| Formula | Space group | System | Method | Remark | Result |
|---|---|---|---|---|---|
| B5N2P2As | No. 119 | Al at the B position (next to 2 N), 1 in 25 | HISS | - | calculated widest band gap in the vicinity of the Fermi level 0.898 eV; calculated energy separation between the highest filled and lowest empty states 0.898 eV |
| SrBiAs(001) surface | No. 63 | 6.5 Å film | r2SCAN | - | surface formation energy 0.57 J/m^2 |
| ReSTe | No. 2 | 2D sheet, 1 layer | HSE06+D3 | - | nearest-neighbor distance averaged over all atoms 2.431 Å; out-of-plane distance between the outermost atoms 3.460 Å; lattice constant a 6.641 Å; lattice parameter b 6.868 Å |
| silver thioarsenate(100) surface | No. 121 | 14.1 Å film | r2SCAN | - | valence band maximum below the vacuum level 6.11 eV |
| Ta5B2P | No. 69 | neutral Ta vacancy (9-fold site), 32-atom cell, from the pure elements | HSE06 | doubtful: it includes the strain energy of another functional's geometry | ΔEf 4.88 eV |
| NiCo2S4 | I41/amd | Sb substituting for Ni, 1 in 4 | r2SCAN | - | substitution energy E_sub 2.19 eV |
| SrMnSb2 | P4/nmm | (101) surface, 12.2 Å film | PBEsol | not the ground state | nearest-neighbor distance averaged over all atoms 2.817 Å; vertical distance between the film's topmost and bottommost nuclei 10.68 Å; shortest nearest-neighbor distance 2.522 Å |
| MnRu2Al5 | No. 139 | - | PBEsol | - | DOS within ~0.4 eV of EF 0.505 states/eV per atom; spin polarization near the Fermi level -59.16 %; maximum local spin moment 1.598 μB; formation energy referenced to the P4/mmm phases of Mn3Al5 and Ru3Al5 21.36 meV atom⁻¹ |